| compound | space group | theory | calculated band gap [eV] |
|---|---|---|---|
| F2 Li1 O2 P1 | Pnma, orthorhombic | PBE0 | 8.5 |
| Cl6 Sn2 Zn1 | P2_1/c, monoclinic | hybrid DFT (HSE06) | 4.1 |